Simulation summary

CrLuOY₂ (space group P4/mmm), at 15 GPa
functional: DFT (LDA)
total magnetic moment per atom: 0.55 μ_B/atom

rutile-type CrO₂
functional: HSE12s
remark: not the ground state
total magnetic moment per atom: 0.00 μ_B/atom
measured: saturation moment per atom = 0.667 μB (tetragonal, low temperature)

wolframite-type MoNiO₄ (space group P2/c)
functional: DFT (LDA)
remark: not the ground state
total magnetic moment per atom: 0.33 μ_B/atom

VGaF6 (space group R-3), +2.25% biaxial strain in the (0001) plane, other dimensions held
functional: DFT-r2SCAN
total magnetic moment per atom: 0.25 μ_B/atom

FeLaMnSn₂ (space group I-4m2)
functional: DFT-PBEsol
remark: not the ground state
total magnetic moment per atom: 1.08 μ_B/atom

Pt3Ni2Cd (space group P4/mmm)
functional: DFT (LDA)
total magnetic moment per atom: 0.25 μ_B/atom

AgCoIrNi (space group Pmm2), -1% uniaxial strain parallel to [010]
functional: DFT (LDA)
total magnetic moment per atom: 0.62 μ_B/atom

F₆NO₂Pt (space group Cmmm)
functional: optPBE-vdW
total magnetic moment per atom: 0.10 μ_B/atom

HgMnSeTe (space group P3m1)
functional: DFT-HSE06
remark: not the ground state
total magnetic moment per atom: 1.25 μ_B/atom

B₂FeNi₂Pt (space group Fmm2)
functional: optB88-vdW
total magnetic moment per atom: 0.32 μ_B/atom

CoCu₇ (space group Fm-3m)
functional: PBEsol+SOC
remark: not the ground state
total magnetic moment per atom: 0.11 μ_B/atom

LiLu2RuO6 (space group P21/c)
functional: BLYP
total magnetic moment per atom: 0.30 μ_B/atom